First-principles data

Q: What does DFT-LDA give for a sheet of Sb2Se2Te?
A: The IP is 5.6 eV.